Calculated properties

Q: What does r2SCAN+rVV10 give for Mn6 cluster on Ir(111) (most stable isomer lying flat on the surface)?
A: The min. d(Mn–Mn), intracluster is 2.78 Å, the nearest-neighbour distance to surface Ir is 2.50 Å, the overall charge state of the cluster from Bader charge analysis is 3.33 e, the μ_spin(cluster), Hirshfeld is 0.1 μB and the energy to detach the cluster from the support with its shape held frozen (positive if bound) is 18.04 eV.

Q: What does r2SCAN+rVV10 give for Mn_3 on clean NiSi(010) (space group Pnma, b shortest) (lowest-energy configuration found, surface reaction allowed) (remark: may include a change of the surface itself; it reacts with the surface, and a lower structure may well be missing; its magnetic state differs between methods; the thin slab distorts; the surface is metastable, as it has a lower form)?
A: The min. d(Mn–Mn), intracluster is 2.87 Å, the nearest-neighbour distance to surface Si is 2.44 Å, the overall charge state of the cluster from Bader charge analysis is 1.94 e, the μ_spin(cluster), Hirshfeld is 11.8 μB and the energy to detach the cluster from the support with its shape held frozen (positive if bound) is 10.66 eV.

Task: estimate the r2SCAN+rVV10 result for a 5-atom Mn cluster on the bare GaAs(110) surface (lowest-energy non-flat-lying structure).
Answer: min. d(Mn–Mn), intracluster 2.61 Å, nearest-neighbour distance to surface As 2.47 Å, overall charge state of the cluster from Bader charge analysis 2.71 e, μ_spin(cluster), Hirshfeld 5.1 μB and energy to detach the cluster from the support with its shape held frozen (positive if bound) 8.68 eV